Computed values

With r²SCAN shifted to the HSE06 gap, we obtain for W3TeO12 in P1 a direct absorption onset at α = 1 μm⁻¹ of 3.92 eV, a calculated optical absorption onset relative to Eg of 0.60 eV, a direct absorption onset at α = 10 μm⁻¹ of 4.47 eV, a 589 nm absorption coefficient due to k-conserving transitions of 0.00 per μm and an ideal PCE at 0.5 μm absorber thickness (direct transitions only) of 0.1 %.
With r²SCAN shifted to the HSE06 gap, we obtain for La4MgSi3O13 in P6_3 a direct absorption onset at α = 1 μm⁻¹ of 6.64 eV, a calculated optical absorption onset relative to Eg of 0.30 eV, a direct absorption onset at α = 10 μm⁻¹ of 6.81 eV, a 589 nm absorption coefficient due to k-conserving transitions of 0.00 per μm and an ideal PCE at 0.5 μm absorber thickness (direct transitions only) of 0.0 %.
With r²SCAN shifted to the HSE06 gap, we obtain for LiZnAsO4 in R3 a direct absorption onset at α = 1 μm⁻¹ of 5.48 eV, a calculated optical absorption onset relative to Eg of 0.29 eV, a direct absorption onset at α = 10 μm⁻¹ of 6.02 eV, a 589 nm absorption coefficient due to k-conserving transitions of 0.00 per μm and an ideal PCE at 0.5 μm absorber thickness (direct transitions only) of 0.0 %.
With r²SCAN shifted to the HSE06 gap, we obtain for Cs2Ca2Si3O9 in Pc a direct absorption onset at α = 1 μm⁻¹ of 6.69 eV, a calculated optical absorption onset relative to Eg of 0.69 eV, a direct absorption onset at α = 10 μm⁻¹ of 7.58 eV, a 589 nm absorption coefficient due to k-conserving transitions of 0.00 per μm and an ideal PCE at 0.5 μm absorber thickness (direct transitions only) of 0.0 %.
Calculations on AgMn(IO3)4 in P-1 with r²SCAN+rVV10 shifted to the HSE06 gap yield a direct absorption onset at α = 1 μm⁻¹ of 3.26 eV, a calculated optical absorption onset relative to Eg of 0.02 eV, a direct absorption onset at α = 10 μm⁻¹ of 5.06 eV, a 589 nm absorption coefficient due to k-conserving transitions of 0.00 per μm and an ideal PCE at 0.5 μm absorber thickness (direct transitions only) of 0.7 %.
With r²SCAN shifted to the HSE06 gap, we obtain for Y2WO6 in P2_12_12_1 a direct absorption onset at α = 1 μm⁻¹ of 4.94 eV, a calculated optical absorption onset relative to Eg of 0.11 eV, a direct absorption onset at α = 10 μm⁻¹ of 5.20 eV, a 589 nm absorption coefficient due to k-conserving transitions of 0.00 per μm and an ideal PCE at 0.5 μm absorber thickness (direct transitions only) of 0.0 %.
With r²SCAN+U shifted to the HSE06 gap, we obtain for Cu2CoF9 in C2/m a direct absorption onset at α = 1 μm⁻¹ of 3.14 eV, a calculated optical absorption onset relative to Eg of 0.35 eV, a direct absorption onset at α = 10 μm⁻¹ of 3.39 eV, a 589 nm absorption coefficient due to k-conserving transitions of 0.00 per μm and an ideal PCE at 0.5 μm absorber thickness (direct transitions only) of 3.3 %.
With r²SCAN shifted to the HSE06 gap, we obtain for NaTiVO5 in C2/c a direct absorption onset at α = 1 μm⁻¹ of 4.08 eV, a calculated optical absorption onset relative to Eg of 0.23 eV, a direct absorption onset at α = 10 μm⁻¹ of 4.32 eV, a 589 nm absorption coefficient due to k-conserving transitions of 0.00 per μm and an ideal PCE at 0.5 μm absorber thickness (direct transitions only) of 0.0 %.